First-principles data

r2SCAN run on In2O3 (Ia-3) with Mo on 1.56% of the In sites (4.8×10²⁰ cm⁻³), periodic array of neutral dopants, site beside 6 O, at the undoped r2SCAN lattice, site symmetry -3, no spin-orbit coupling (remark: the same calculation in HSE06 missed its lab check; another form is close in energy, and other methods may prefer it; dopant states pin the Fermi level, so the carrier count is an estimate) finished: ΔEBM (pristine host, rigid-band model, equal electron density) = 0.479 eV, optical effective mass of the undoped host in the rigid-band approximation at the same electron concentration = 0.273 mₑ, bare plasma frequency ωp of the pristine host under rigid-band n-type doping to the same carrier density = 0.932 eV
r2SCAN with HSE06 band edges run on CaF2 (Fm-3m), Cd on Ca's site, in the growth that favours it most, with chemical potentials relative to the elements of -5.32 eV for Cd and -10.54 eV for Ca (remark: a lower state may be missing; an unsure finite-size correction; not checked against measurements) finished: formation energy at the VBM for charge state -4 = 34.76 eV
r2SCAN+rVV10 run on slab model of the orthorhombic Pca21 ZrO2 (011) surface (free-standing, 6 cation layers), P along [001], double-sided H2O adsorption (3 per face) with 1 H⁺ removed at P+ and re-adsorbed at P−, all per 38 Å² cell (remark: not checked against measurements; some molecules are loosely bound and turn easily; sensitive to the arrangement of H) finished: vacuum level difference between the polar faces (positive minus negative) = -0.77 eV
r2SCAN ΔSCF run on bixbyite In2O3 (Ia-3, no. 206), Mo_In-C_O complex, charge +1, on the In site with 6 O at 2.13 to 2.23 Å, atom: O with 1 Mo at 1.95 Å and 3 In at 2.26 to 2.38 Å, 2.0 Å from the defect (remark: such values missed their lab check) finished: binding-energy shift of the O 1s photoemission peak from its position in the defect-free material = 0.77 eV, O 1s BE shift due to initial-state effects, relative to the perfect lattice = 1.01 eV, ΔEB(O 1s) due to final-state effects (vs. the pristine host) = -0.24 eV
r2SCAN+rVV10 run on α-cristobalite SiO2(101) surface with 4.9 single silanol groups per nm², band of the rock of CH3 bonded to N (mixed with the antisymmetric N-C stretch of CH3 bonded to N; the 3rd highest in wavenumber of 3 such; 6 modes per cell) at the reacting site after the step B-O-H* + Hf(NMe2)4 → B-O-Hf(NMe2)3* + HNMe2 (earlier: BCl3 binds at O-H and loses Cl as HCl, then H2O replaces the grafted group's Cl with OH, releasing HCl (twice)), 1.6 nm² supercell (remark: not checked against measurements; the product may have lower forms) finished: per-cell infrared absorption intensity for light polarized normal to the surface = 4.6 km/mol
ωB97X-D3(BJ) run on the product complex of the gas-phase protolysis SiH3N(CH3)2 + CH3C(O)OH → SiH3OC(CH3)(O) + HN(CH3)2, singlet finished: scissile Si–N bond distance = 2.23 angstrom, Mayer bond order of the reaction's scissile Si–N bond = 0.34, scissile H–O bond distance = 4.54 angstrom, Mayer bond order of the reaction's scissile H–O bond = 0.00, r(Si–O) for the bond made in the reaction = 1.75 angstrom, Mayer bond index of the Si-O bond that the reaction creates = 0.88
r2SCAN run on amorphous phase of In-Ga-Zn-O with 2:1:1 cation stoichiometry, In atom (with a share of the trapped electrons; neighbours O at 2.19, 2.22, 2.23 and 2.27 Å; H at 2.06 Å; nearest metal In at 2.79 Å; 1.83 Å from the defect) at an O vacancy holding one H (charge -1; as H on metal; the missing O was bonded to 3 In and 1 Zn; nearest metals In at 1.8 Å, In at 2.1 Å, Zn at 2.2 Å, In at 2.3 Å and Ga at 3.2 Å) (remark: a learned potential made the glass; it may ionize in a larger cell; metals trap two of the electrons, and in HSE06 such forms are almost never as stable as charge +1) finished: defect-induced increase in the s-electron population of the atom's sphere = 0.12
PBEsol + non-self-consistent spin-orbit coupling on rescaled r2SCAN geometries run on NbAs (I41md), free-standing 1.13 nm thick (112) film, 10 atomic layers, unlike faces with the top one Nb-terminated, with 3.2 H atoms/nm² adsorbed in an ordered layer on the top face, 300 K, current along [11-1] (remark: not checked against measurements; functionals differ widely on its moments) finished: ballistic-limit G/W = 2.73 G₀/nm, ballistic Landauer conductance per cross-sectional area G/A = 0.188 ×10¹⁵ S/m², ballistic conductance per unit area relative to bulk = 6.57, conductivity normalised by its bulk value at the same constant τ = 3.70
LAK on r2SCAN geometries run on amorphous phase of In-Ga-Zn-O with 1:4:1 cation stoichiometry, Ga atom (bonded to 4 O; 3.60 Å from the defect) at interstitial H (charge -1; as H on metal; nearest metals Ga at 1.6 Å, Zn at 2.7 Å, Ga at 3.1 Å, Ga at 3.2 Å and Zn at 3.3 Å) (remark: such values missed their lab check; a learned potential made the glass; usually not the lowest form at this charge; the sign means little, as η is near 1) finished: C_Q(⁷¹Ga) = 12.8 MHz
RPBE//rev-vdW-DF2 run on adsorbed N2H4 on the rhodium (211) surface already bearing 1.7 methylcyclopentadienyl groups per square nanometer, 1.78 nm² surface supercell (remark: the same calculation in rev-vdW-DF2 missed its lab check on clean surfaces; the layer has a lower arrangement that the search missed; the clean surface's cell may differ in width) finished: change in adsorbate binding energy from the clean surface (positive = weakened, negative = strengthened) = 0.18 eV
PBEsol ΔSCF on r2SCAN+rVV10 geometries run on clean Cu2O(111) surface, C atom (in C3H7Cl2Si; bonded to 2 H, C and Si) of reacted Si(nPr)Cl3 (split into C3H7Cl2Si (on Cu and O) and Cl (on Cu)), at a coverage of 0.81/nm² (remark: not checked against measurements; another termination may be more stable; the surface is metastable, as it has a lower form; includes a rearrangement of the slab; other products may be lower) finished: core-level C 1s binding-energy shift (relative to C bonded to 2 H, C and Si in gaseous Si(nPr)Cl3) = -0.63 eV
HSE06 run on F on O's site in amorphous InGaZnO4 (cooled at 3 K/ps), at an O site originally bonded to Ga at 1.89 Å, Ga at 1.89 Å, Ga at 1.92 Å, Fermi level at the conduction band minimum, against ½F2 and ½O2 (remark: a learned potential made the glass; not checked against measurements; one site in one model; includes a lasting rearrangement of the glass) finished: E^f (q = +1) = -1.32 eV
harmonic transition-state theory on rev-vdW-DF2 run on reaction Mo((CH3)3CN)2(N(CH3)2)2* → Mo((CH3)3CN)2(CH3NCH2)(N(CH3)2)* + H* on Si-terminated Mo3Si(110) (remark: this method missed its lab check on barriers) finished: log10(kf/s⁻¹) at 200 °C = 4.3, log10(kf/s⁻¹) at 300 °C = 5.8, log10(kf/s⁻¹) at 400 °C = 6.9
r2SCAN-D4//ωB97X-D3(BJ) run on exchange reaction TaH3F2(g) + AlH3(g) → TaH4F(g) + AlH2F(g) (remark: not checked against measurements) finished: ΔH_rxn at 298 K = 51.5 kJ/mol
r2SCAN run on cubic GaAs, V_As-C_As complex, charge 0, C1 symmetry, atom: the defect's C, with 4 Ga as neighbours finished: Einstein frequency along the stiffest axis (all other atoms fixed) = 594 cm^-1, second-highest vibrational wavenumber from the single-atom partial Hessian (all other atoms frozen) = 547 cm^-1, Einstein-oscillator wavenumber ν̃_E for one atom vibrating along its axis of smallest force constant in an otherwise rigid lattice = 498 cm^-1
HSE06-D3(BJ)//r2SCAN+rVV10 run on β-phase Si3N4 (0001) surface functionalized with NH2 at 6.0 groups/nm² and NH at 6.0 groups/nm², etch step (*N)2(*NH)Si(OCH3) + HCl(g) → (*N)2(*NH)SiCl + CH3OH(g) (HCl replacing OCH3), 1.50 nm² supercell (remark: not checked against measurements) finished: ΔE (separated reactants → separated products) = -0.01 eV, energy of reaction from infinitely separated reactants to surface-bound products prior to desorption = -0.37 eV, desorption energy E_des of the volatile product = 0.36 eV
r2SCAN+rVV10 run on Si(100)-(2×1):Br with Br–Si–Si–Br dimers, surface Si atom (bonded to 3 Si, and to O of the adsorbate; 2.1 Å below the adsorbate-free surface's top heavy atom) beside reacted MoO2Cl2 (turned into BrCl2MoO2 (with Br from the slab, on Si)), at a coverage of 0.85/nm² (remark: other products may be lower) finished: min. Si-Si bond distance = 2.36 angstrom, longest Si–Si bond length = 2.39 angstrom, interatomic distance of the Si-O bond (substrate to adsorbate) = 1.65 angstrom
PBEsol ΔSCF on r2SCAN+rVV10 geometries run on clean TiN(100) surface, N atom (in C2H6N; bonded to 2 C, and to Ti of the surface) of the adsorbed product of the step Hf(NMe2)3* → Hf(NMe2)2* + NMe2* (earlier: Hf(NMe2)4 dissociates at its bond to NMe2), at a coverage of 0.86/nm² (remark: not checked against measurements; the program warned about the relaxation's electronic state; the product may have lower forms) finished: N 1s core-level shift relative to N bonded to 2 C and Hf in gas-phase Hf(NMe2)4 (adsorbate-free surface's work function added) = -2.31 eV
r2SCAN+rVV10 run on monoclinic (P21/c) HfO2 where La occupies 3.12% of the cation sites and H occupies 1.56% of the anion sites, zero external stress, random alloy modelled by one Hf31LaO63H SQS (remark: not checked against measurements) finished: total energy relative to the ferroelectric orthorhombic phase (Pca21) = -29.8 meV per formula unit
r2SCAN on r2SCAN+rVV10 geometries run on bare Ge(100), with buckled dimers (p(2×2)), Si atom (in SiH3; bonded to 3 H, and to Ge of the surface) of the adsorbed product of the step SiH3(NiPr2) → SiH3* + NiPr2*, coverage 0.78 per nm² (remark: the product may have lower forms) finished: Si Bader charge (ground state) = 2.05 e, Bader atomic charge q(Si) in the core-hole final state, hole charge counted = 1.14 e, ΔN_Bader of the adsorbate (core-hole state minus ground state, overestimates charge transfer) = 0.74
r2SCAN on HSE06 geometries run on hexagonal La2O3 (P-3m1, no. 164), Ge_La-Al_La complex, charge 0, spin 1/2, about C1 symmetry, nucleus: La with 7 O at 2.38 to 2.80 Å, 5.42 Å from the atom with the most spin (remark: this charge is never the stable one) finished: spin-up minus spin-down electron count in the atom's Voronoi cell = 0.003 electrons
r2SCAN with semicore states run on amorphous In-Zn oxide (In:Zn = 1:5), O atom (bonded to 2 In and 3 Zn at 1.99 to 2.34 Å), defect-free, quenched sample 5 (remark: such values missed their lab check; a learned potential made the glass; the sign means little, as η is near 1) finished: C_Q(¹⁷O) = 1.10 MHz
transition-state theory with Eckart tunneling on ωB97M-V//ωB97X-D3(BJ) run on homogeneous gas-phase protolytic reaction between Ta(CH3O)3(NH2)2 and NH3 producing Ta(CH3O)2(NH2)3 and CH3OH (remark: this method missed its lab check on rates) finished: log₁₀[k∞(100 °C)/(cm³ molec⁻¹ s⁻¹)] = -19.5, log₁₀[k∞(200 °C)/(cm³ molec⁻¹ s⁻¹)] = -18.2, log₁₀[k∞(300 °C)/(cm³ molec⁻¹ s⁻¹)] = -17.3, log₁₀[k∞(400 °C)/(cm³ molec⁻¹ s⁻¹)] = -16.6
DD-r2SCAN run on Si2N2O (Cmc21), Ti on Si's site, net spin 0 μB at charge 0 and 1 μB at charge -1 finished: generalised configuration coordinate offset ΔQ between the 0 and -1 charge states = 1.70 amu^½ Å, max. atomic displacement, 0/-1 = 0.22 angstrom